DFT results

Formula; Symmetry; Theory; K0 [GPa]
PdSnSb2; Cmmm, No. 65; HISS; 73
B6N2P2SbAs; P1, No. 1; GGA-PBEsol; 145